First-principles data

Task: estimate the the removal of an element (r²SCAN+U, with a rival that only a learned potential relaxed), in part estimated by learned potentials result for LiCoP2O7 (C2) (element: Li).
Answer: ΔE vs. competing phases (all Li extracted) 141 meV atom⁻¹ and energy above hull (E_hull) of the Li-free host framework 141 meV atom⁻¹

Task: estimate the the removal of an element (r²SCAN+U, with a rival that only a learned potential relaxed), in part estimated by learned potentials result for β-LiFePO4.
Answer: ΔE vs. competing phases (all Li extracted) -23 meV atom⁻¹ and energy above hull (E_hull) of the Li-free host framework -23 meV atom⁻¹